First-principles data

Ge-doped tetragonal ZrO$_2$ (P42/nmc) with 6.25% of the cation sites substituted, lattice-matched to the polar phase's (001) plane under +1% biaxial strain, own minimum-energy orientation, cation disorder from a single Zr$_{30}$Ge$_2$O$_{64}$ SQS; r²SCAN+rVV10 (remark: the tetragonal cell is distorted, and is tetragonal only on average); ECN(Ge) 4.0; mean bond distance of Ge to its bonded neighbours 1.787 Å; ECN(Zr) 6.2; mean bond distance of Zr to its bonded neighbours 2.134 Å; ECN(O) 2.9; mean bond distance of O to its bonded neighbours 2.099 Å
Ge-doped tetragonal Hf$_{0.5}$Zr$_{0.5}$O$_2$ (P42/nmc) with 6.25% of the cation sites substituted, lattice-matched to the polar phase's (001) plane under -3% biaxial strain, own minimum-energy orientation, cation disorder from a single Hf$_{15}$Zr$_{15}$Ge$_2$O$_{64}$ SQS; r²SCAN+rVV10 (remark: the tetragonal cell is distorted, and is tetragonal only on average); ECN(Ge) 4.0; mean bond distance of Ge to its bonded neighbours 1.772 Å; ECN(Hf) 6.2; mean bond distance of Hf to its bonded neighbours 2.099 Å; ECN(Zr) 6.5; mean bond distance of Zr to its bonded neighbours 2.129 Å